[ωB97M-V//r2SCAN+rVV10] glassy AlOF, reaction Al* + F* + HCOOH(g) → Al(HCOO)* + HF(g) at a top Al atom (originally bonded to 4 F and 2 O), restructured surface, 1.39 nm² supercell (remark: not checked against measurements; one site of one small amorphous model): ligand uptake energy (negative = exothermic) = -0.84 eV
[r2SCAN+rVV10] Zr adatom on porous free-standing graphene lacking one six-atom ring, with 6 in-plane O atoms taking the place of the rim atoms (remark: not checked against measurements; the atom falls into the opening, which then holds it; a hop in from further out wasn't calculated; leaving the opening costs more): cross-layer diffusion barrier starting at the landing site = 0.00 eV
[transition-state theory on HSE06-D3(BJ)//r2SCAN+rVV10] amorphous Al2O3 with 7.2 OH per nm², reaction MoCl5 → MoCl4* + Cl* at a full inhibitor layer of ethanethiol (bound by EtSH + OH* → C2H5S* + H2O; 4.5 per nm²), 1.11 nm² cell, gas at 10 Pa (remark: not checked against measurements; a surface atom is drawn up, over an unknown barrier; from a constrained structure, not a true saddle; one patch of a glass that a learned potential made; the product can fall back, so it assumes a further step that takes 1 s; the slab has a lower form; with estimated vibrations): log10(net TOF / s⁻¹) at 250 °C, without competing reactions = -11.4, log10(net TOF / s⁻¹) at 400 °C, without competing reactions = -10.3, log10(net TOF / s⁻¹) at 550 °C, without competing reactions = -10.9
[r2SCAN + Landauer transport] the Os2Al3-type Ru2Al3(110) / 4 atomic planes of hcp Ru(0001) / Os2Al3-type Ru2Al3(110) junction, listed from the bottom up, matched at 3:15:3 surface cells, strained by up to 2.3%, each crystal's close-packed rows turned from the last one's by 25° then 25° (remark: this method missed its lab check on sharp joins of pure metals; an idealized interface): AR = 3.30 fΩ m², mean electron reflectivity = 62.9 %, area-normalized Landauer conductance = 0.1908 ×10¹⁵ S/m²
[r2SCAN+rVV10] single Pd adatom on clean TiN(100) (remark: this method missed its lab check on barriers; the program warned about an electronic state): minimum activation energy for surface diffusion by hopping = 0.205 eV
[RPBE//rev-vdW-DF2] C6H6 adsorbed on Mo(111) (remark: the same calculation in rev-vdW-DF2 missed its lab check): energy of adsorption (negative = exothermic) = -0.43 eV, formation energy ΔE_f with respect to gaseous CH4 and H2 = 6.57 eV
[r2SCAN] Ir1 Nb1 [Pmma] (remark: not checked against measurements; the lattice has imaginary phonons at 295 K in one or more functionals): PDOS_Nb-s(E_F)/ΣPDOS(E_F) = 4 %, Nb p contribution to the projected density of states at the Fermi level = 2 %, Nb d contribution to the projected density of states at the Fermi level = 61 %, PDOS_Ir-s(E_F)/ΣPDOS(E_F) = 2 %, Ir p contribution to the projected density of states at the Fermi level = 4 %, Ir d contribution to the projected density of states at the Fermi level = 27 %
[HSE06 (relaxed in HSE06)] substitutional N on the O site in amorphous In-Ga-O (In:Ga = 1:2), at the oxygen site bound to gallium at 1.89 and 2.10 Å and to indium at 2.21 and 2.24 Å prior to defect formation (remark: a learned potential made the glass; not checked against measurements, and a related check on crystals missed; the RPA puts such levels lower in energy; one site in one model): (1+/1-) CTL below the CBM = 0.86 eV